r²SCAN+D3(BJ) predicts that monoclinic CH4 [C2/c, no. 15] (P = 6 GPa) has a calculated direct gap Eg,dir of 8.868 eV. EV93 predicts that rhombohedral YLiO2 [R-3m, no. 166] has a calculated direct gap Eg,dir of 4.141 eV. DFT (PBEsol) gives tetragonal Rb2ZnGeSe4 [I-42m, no. 121] ((100) biaxial strain, ε∥ = -3%, ε⊥ = 0) a calculated direct gap Eg,dir of 1.920 eV. In the lab, WO3 (P21/c) shows a smallest direct gap of 3.5 eV (direct optical gap, photoelectrochemical). rSCAN predicts that orthorhombic WO3 [Pbcn, no. 60] has a calculated direct gap Eg,dir of 1.800 eV. As measured, HgSe (F-43m) has a band gap of 0.0 eV (zero-gap material). hybrid DFT (HSE06) gives cinnabar-type HgSe a calculated direct gap Eg,dir of 1.763 eV. HLE17 gives AlInO2 [I4mm] a calculated direct gap Eg,dir of 2.900 eV. TPSSh gives tetragonal ordered In0.5Al0.5Sb [P-4m2, no. 115] a calculated direct gap Eg,dir of 1.160 eV. Experimentally, TiO2 (anatase, I41/amd) has a smallest direct gap of 3.5 eV. GW (G0W0@PBE) predicts that baddeleyite-type TiO2 has a calculated direct gap Eg,dir of 3.711 eV. hybrid DFT (HSE06) gives RuGa2 [Fddd] (+2.25% biaxial strain in the (001) plane, other dimensions held) a calculated direct gap Eg,dir of 1.463 eV. hybrid DFT (HSE06) gives tetragonal KRb3Sr4Bi4 [I4mm, no. 107] ((001) in-plane biaxial strain of +1.2%) a calculated direct gap Eg,dir of 1.239 eV, an E_strain of 0.891 meV/atom and a mean in-plane stress σ∥ (positive = tensile) of 0.243 GPa. SG4 predicts that tetragonal AlB4N5 [I-4m2, no. 119] has a calculated direct gap Eg,dir of 3.471 eV. hybrid DFT (HSE06) gives rhombohedral GeSb2S2Te2 [R3m, no. 160] a calculated direct gap Eg,dir of 0.151 eV. evGW@r²SCAN gives monoclinic BaSi4O9 [C2, no. 5] a calculated direct gap Eg,dir of 7.774 eV. DFT (PBEsol) gives monoclinic CdZn2S3 [Cc, no. 9] a calculated direct gap Eg,dir of 1.618 eV. DFT (LDA) gives rhombohedral TlPF6 [R-3m, no. 166] ((0001) in-plane biaxial strain of -0.8%) a calculated direct gap Eg,dir of 5.911 eV. DFT (LDA) gives MgSeO4 [I-4] (-0.75% biaxial strain in the (001) plane) a calculated direct gap Eg,dir of 4.168 eV.